Computed values

r2SCAN meta-GGA gives tetragonal Ga₂IrZr₂ [P4/mnc] a CIE 1976 lightness of 76, an a* coordinate in CIELAB color space of 1, a CIELAB b* of 1 and a chroma C* of 1.